Calculated properties

compound	space group	functional	result	observed
Au2AgAl	P4/mmm	r²SCAN+D3(BJ)	formation energy per atom -0.25 eV/atom	-
zinc molybdate (ZnMoO4)	I4_1/a	GW (G₀W₀@HSE06)	calculated bandgap energy 3.55 eV	ZnMoO4 (wolframite, P2/c): band gap = 3.22 eV